| compound | space group | method | average distance d$_{avg}$ from Pt to the 8 nearest atoms [Å] |
|---|---|---|---|
| Al$_{4}$Pt$_{3}$ | C2/m, monoclinic | DFT-PBE | 2.643 |
| Al$_{6}$CuPtNi$_{2}$Co$_{2}$ | Pmm2, orthorhombic | DFT-PBEsol | 2.560 |